Simulation summary

| Compound | Space group | Theory | Result |
|---|---|---|---|
| Ca2PtO4 | Cmmm | r²SCAN | B/G ratio 1.96; compressional wave velocity 5.66 km s⁻¹; vt 3.12 km s⁻¹; vm 3.48 km s⁻¹; θD 426 K; κ_min 1.1 W/(m K) |
| orthorhombic InPdNb2 | Pmma | r²SCAN | reflectivity at 450 nm 56 %; reflectivity at 550 nm 55 %; reflectivity at 633 nm 57 %; reflectivity at 650 nm 57 % |
| triclinic Mn3OF8 | P-1 | r²SCAN+U | average Bader charge of Mn 2.10 e; average Bader charge of O -0.88 e; average Bader charge of F -0.68 e |
| Cs2MgZnSb2 | Ibam | r²SCAN+rVV10 | E_form -0.60 eV per atom |
| triclinic C15H9BrCl2O | P-1 | r²SCAN+rVV10 | band gap pressure coefficient -133 meV/GPa; calculated V(dE_g/dV) 1.69 eV; calculated logarithmic volume derivative of the minimum direct bandgap 1.66 eV; inverse volume compressibility 12.7 GPa |
| orthorhombic AlCu2Ca2 | Immm | r²SCAN | stiffness coefficient c11 94.3 GPa; stiffness coefficient c12 52.8 GPa; stiffness coefficient c13 31.8 GPa; stiffness coefficient c22 84.6 GPa; stiffness coefficient c23 24.7 GPa; stiffness coefficient c33 85.9 GPa |
| hexagonal ordered Hf2In0.5Ga0.5C | P-6m2 | r²SCAN | dNN(Hf–C) 2.26 Å; dNN(Hf–Ga) 2.94 Å; dNN(Hf–In) 3.13 Å |
| Nb2Te | P4/nmm | r²SCAN+rVV10 | number of electrons in occupied 4d states per Nb atom 4.3; centroid of the occupied Nb 4d PDOS (EF = 0) -2.19 eV; number of electrons in occupied 5s states per Te atom 1.7; centroid of the occupied Te 5s PDOS (EF = 0) -12.27 eV; number of electrons in occupied 5p states per Te atom 4.2; centroid of the occupied Te 5p PDOS (EF = 0) -4.11 eV |